Computed values

crystal & system & functional & remark & result \\
\hline
(CH3)3CNH2* → CH3C(CH2)(CH3)NH2* + H* step on rhodium(111) carrying 2.5 preadsorbed N,N'-dimethylacetamidinate (Me-amd) ligands per nm² & 1.57 nm² cell, Me-amd: N,N'-dimethylacetamidinate & rev-vdW-DF2 & this method missed its lab check on clean surfaces' barriers & activation energy (Ea) relative to the adsorbed reactant state 0.71 eV \\
the reaction Ti(C6H6)2* → Ti(C6H6)* + C6H6* on Si-terminated C54-TiSi2(111) precovered with 8.8 Cl per nm² & 1.82 nm² cell & rev-vdW-DF2 & this method missed its lab check on clean surfaces' barriers; the surface itself rearranges; an adsorbed state may be short-lived; the layer has a lower arrangement that the search missed; the barrier may be far too high, as the path may not begin at the reactant's lowest pose; the layer rearranges into a higher form than its reference, and a lower one may exist; may include a further rebuilding of the surface; DFT didn't follow the whole path & activation energy (Ea) relative to the adsorbed reactant state 0.44 eV \\
fragmentation of Si(CH3)3(OC(CH3)(CHC(CH3)(O))) adsorbed on Co(0001) into the surface species Si(CH3)3 and 2,4-pentanedionate & acac: acetylacetonate & optB88-vdW//rev-vdW-DF2 & the same calculation in rev-vdW-DF2 missed its lab check & activation energy (Ea) relative to the adsorbed reactant state 1.14 eV; transition-state energy relative to the gas-phase reactant -0.84 eV \\
the reaction CH2CF2* → CHCF2* + H* on Ir(100) & - & optB88-vdW//rev-vdW-DF2 & the same calculation in rev-vdW-DF2 missed its lab check & activation energy (Ea) relative to the adsorbed reactant state 0.50 eV; transition-state energy relative to the gas-phase reactant -1.15 eV \\
reaction Ni(iPr-dad)2* → Ni(iPr-dad)* + iPr-dad* on Ni/Si-terminated NiSi(111) precovered with 3.9 Cl per nm² & 1.54 nm² cell, iPr-dad: 1,4-diisopropyl-1,4-diazabutadiene & RPBE//rev-vdW-DF2 & includes a transfer of charge that depends on the cell, and is probably overstated; the search may have missed a lower arrangement of the layer; the reactant is unbound in this method, so this means little & activation energy (Ea) relative to the adsorbed reactant state 1.69 eV \\
the reaction Hdmap* → dmap* + H* on Al/Cu-terminated η2-CuAl(001) (axes b < c < a) & Hdmap: 1-dimethylamino-2-propanol, dmap: 1-dimethylamino-2-propoxide & rev-vdW-DF2 & this method missed its lab check & activation energy (Ea) relative to the adsorbed reactant state 0.29 eV; transition-state energy relative to the gas-phase reactant -1.21 eV \\
reaction Ni(iPr-amd)2* → Ni(CH3CH(CH3)NC(CH3)NC(CH3)CH3)(iPr-amd)* + H* on Al/Ni-terminated NiAl(110) precovered with 21.9 Ni per nm² & 1.64 nm² cell, iPr-amd: N,N'-diisopropylacetamidinate & rev-vdW-DF2 & this method missed its lab check on clean surfaces' barriers; the program warned about an electronic state & activation energy (Ea) relative to the adsorbed reactant state 1.15 eV; transition-state energy relative to the gas-phase reactant -3.42 eV \\
Al(C2H5)3* → Al(C2H5)2* + C2H5* on hfac-precovered (2.2 nm⁻²) Al-terminated θ-CuAl2(001) & 1.83 nm² cell, hfac: hexafluoroacetylacetonate & RPBE//rev-vdW-DF2 & the layer rearranges into a lower form than its reference; the barrier may be too high, as the path starts above the reactants' lowest state; the surface itself rearranges; counts from the reactant's rearranged layer; the top may be too high, as its layer is in a higher form than the reactant's; the search may have missed a lower arrangement of the layer; only an estimate, as no saddle converged; the reactant is unbound in this method, so this means little & activation energy (Ea) relative to the adsorbed reactant state 0.44 eV \\
reaction NiCp2* → Ni(Cp)* + (Cp)* on Ni(111) & - & rev-vdW-DF2 & this method missed its lab check; the path may rise further; only an estimate, as no saddle converged & activation energy (Ea) relative to the adsorbed reactant state 0.50 eV; transition-state energy relative to the gas-phase reactant -1.24 eV \\
conversion of adsorbed Ru(CH3CH(CH2)CH3)F4 to adsorbed Ru(CH3C(CH2)CH3)F4 and an adsorbed H atom on Al/Ru-terminated RuAl(110) & - & rev-vdW-DF2 & this method missed its lab check & activation energy (Ea) relative to the adsorbed reactant state 0.77 eV \\
elementary step RuCl2(CO)3* → RuCl(CO)3* + Cl* on H-covered Ru(0001) with 9.8 preadsorbed H atoms per nm² & cell cross-section 1.02 nm^2 & rev-vdW-DF2 & this method missed its lab check on clean surfaces' barriers & activation energy (Ea) relative to the adsorbed reactant state 0.08 eV; transition-state energy relative to the gas-phase reactant -3.54 eV; transition-state destabilization relative to the clean surface, both energies referenced to the gas (positive = less stable) 1.26 eV \\
the reaction SiH3Cl* → SiH2Cl* + H* on Si-terminated tetragonal WSi2(112) precovered with 8.0 Cl per nm² & 1.24 nm² cell & RPBE//rev-vdW-DF2 & the surface itself rearranges; the layer has a lower arrangement that the search missed; the layer rearranges into a higher form than its reference, and a lower one may exist; may include a further rebuilding of the surface; the reactant is unbound in this method, so this means little & activation energy (Ea) relative to the adsorbed reactant state 1.85 eV \\
Mo(NH2)(PF3)2* → Mo(PF3)2* + NH2* on the Mo/N-terminated β-Mo2N(001) surface & - & optB88-vdW//rev-vdW-DF2 & the same calculation in rev-vdW-DF2 missed its lab check & activation energy (Ea) relative to the adsorbed reactant state 0.81 eV \\
elementary step MoOCl3* → MoOCl2* + Cl* on O-covered Mo(110) with 10.7 preadsorbed O atoms per nm² & cell cross-section 1.12 nm^2 & r2SCAN+rVV10//rev-vdW-DF2 & the same calculation in rev-vdW-DF2 missed its lab check on clean surfaces' barriers; the layer rearranges into a higher form than its reference, and a lower one may exist; an adsorbed state may be short-lived; it may split as it lands; a ligand has nearly left the adsorbed molecule; the layer has a lower arrangement that the search missed & activation energy (Ea) relative to the adsorbed reactant state 0.48 eV \\
the reaction ScBr3* → ScBr2* + Br* on Al/Sc-terminated Al3Sc(111) precovered with 16.4 Al per nm² & 1.16 nm² cell & optB88-vdW//rev-vdW-DF2 & the same calculation in rev-vdW-DF2 missed its lab check on clean surfaces' barriers; the surface itself rearranges; the barrier may be too high, as the path starts above the reactants' lowest state & activation energy (Ea) relative to the adsorbed reactant state 1.14 eV \\
decomposition of surface-bound PtI2 to surface-bound PtI and iodine adatom on Pt(111) & - & optB88-vdW//rev-vdW-DF2 & the same calculation in rev-vdW-DF2 missed its lab check & activation energy (Ea) relative to the adsorbed reactant state 0.29 eV \\
chlorine transfer from adsorbed SiCl2N(CH3)2 to the Si-terminated HfSi(210) surface (b < c < a setting) to form adsorbed SiClN(CH3)2 & - & r2SCAN+rVV10//rev-vdW-DF2 & the same calculation in rev-vdW-DF2 missed its lab check & activation energy (Ea) relative to the adsorbed reactant state 0.02 eV \\
CH3CH2CH2(ads) → CH3CH2CH(ads) + H(ads) on Al-terminated D023-ZrAl3(110) & - & rev-vdW-DF2 & this method missed its lab check & activation energy (Ea) relative to the adsorbed reactant state 1.27 eV \\
OH* dissociation step to H* + O* on RhAl(110), Al/Rh termination, 8.9 O per nm² precoverage & cell cross-section 1.01 nm^2 & r2SCAN+rVV10//rev-vdW-DF2 & the same calculation in rev-vdW-DF2 missed its lab check on clean surfaces' barriers; the surface itself rearranges; the barrier may be too high, as the path starts above the reactants' lowest state; the layer rearranges into a higher form than its reference, and a lower one may exist; may include a further rebuilding of the surface & activation energy (Ea) relative to the adsorbed reactant state 1.87 eV \\
SiH3Cl_ad → SiH2Cl_ad + H_ad on the (010) facet of ScSi terminated by both Sc and Si (axis lengths c < a < b) & - & optB88-vdW//rev-vdW-DF2 & the same calculation in rev-vdW-DF2 missed its lab check; a lower path, on which other bonds change too, may exist; it probably has a faster way to split; only an estimate, as no saddle converged & activation energy (Ea) relative to the adsorbed reactant state 0.40 eV; transition-state energy relative to the gas-phase reactant -0.80 eV \\
surface reaction cyclo[C(CH3)(SiCl3)CHCHCHCH]* → (MeCp)* + SiCl3* over Si-terminated ZrSi2(021), axis setting c < a < b & - & optB88-vdW//rev-vdW-DF2 & the same calculation in rev-vdW-DF2 missed its lab check; further bonds break past the saddle & activation energy (Ea) relative to the adsorbed reactant state 1.33 eV; transition-state energy relative to the gas-phase reactant 0.16 eV \\
decomposition of surface-bound Si3H8 to surface-bound SiH3SiH2SiH2 and H on Si-terminated IrSi(011) (b < a < c) bearing an Cl precoverage of 8.9 per nm² & cell cross-section 1.57 nm^2 & RPBE//rev-vdW-DF2 & the saddle has no imaginary mode on a rigid slab; DFT didn't follow the whole path; the reactant is unbound in this method, so this means little & activation energy (Ea) relative to the adsorbed reactant state 1.16 eV \\